At the r2SCAN meta-GGA level, the (132) surface of CdZn2O3 in Imm2 shows a surface energy of 1.04 J m⁻².